Computed values

When a 2D sheet of GaInSe₂ (R3m) (3 ML) is calculated with GGA-PBEsol (remark: doubtful), the VBM depth below vacuum is 5.7 eV.